Calculated properties

* monoclinic C₁₂H₁₂ClNO₅ (space group P2₁): r²SCAN+rVV10 density of states effective mass for electrons 3.9 mₑ, effective density of states at the conduction band edge at room temperature 1.9e+20 cm⁻³, energy of the next conduction band above the lowest one 0.11 eV, hole eff. mass 44 mₑ, hole DOS effective mass 19 mₑ, effective density of states at the valence band edge at room temperature 2.1e+21 cm⁻³